{"compound": "Ta2O5 in non-crystalline form", "system": "reaction Ta-O + H2O → Ta-OH + H-O of one molecule with one Ta-O bond, single typical site: bond length 1.81 Å, Ta under attack with 5 O neighbors, departing O with 2 Ta neighbors and a bond angle of 141°", "method": "transition-state theory on r2SCAN+rVV10", "remark": "not checked against measurements; a learned potential made the glass; other bonds change too; the search is unsure in glasses with a metal; includes the molecule's move from another atom, where it may react more easily; the attacked bond doesn't fully break; no tunnelling or back reaction", "log10 of the rate constant in s⁻¹ (once the molecule is beside the bond, 400 °C)": 4.5, "log10 of the rate constant in s⁻¹ (once the molecule is beside the bond, 900 °C)": 8.4}